Simulation summary

Crystal  Space group  Functional  Remark  Mixing energy relative to TiWO5 and VWO5 in the Pmm2 structure [meV per atom]
O10TiVW2  Pmm2, No. 25  SevenNet-l3i5 (machine-learned potential)  doubtful: the cell and its end members may not have kept one structure  -3.778